First-principles data

r²SCAN+U gives PbCrAsO6 (P312) a volume of 12 Å³ per atom. r²SCAN+rVV10 gives RbAuSeS2 (C2/c) a volume of 27 Å³ per atom.